Simulation summary

When KNaZn3O4 [Cm, #8] (+2.25% biaxial strain in the (001) plane) is calculated with GGA-PBEsol, the cell volume per atom is 14 Å³/atom.
We ran HSE06 on ordered In0.4Ga0.6N [Cm, #8] and found that its cell volume per atom is 13 Å³/atom.
We ran r²SCAN on PtAuAg2 [R-3m] (-1.2% uniaxial strain along [0001]) and found that its cell volume per atom is 17 Å³/atom.
When ZrW2AlC4 [C2/m, #12] is calculated with r²SCAN, the cell volume per atom is 11 Å³/atom.